Calculations on nitrogen in an interstitial position (N_i) in monoclinic hafnium oxide [P2_1/c] (charge 0, spin 1/2, about C1 symmetry, nucleus: Hf with 7 O at 2.07 to 2.30 Å and 1 N at 2.21 Å, 2.21 Å from the atom with the most spin) with PBEsol on HSE06 geometries (remark: the isotropic part lacks core polarization) yield an isotropic hyperfine coupling constant of ¹⁷⁷Hf of -10.4 MHz and a ¹⁷⁷Hf dipolar HFC A_dip (A∥ = A_iso + 2A_dip) of 0.22 MHz.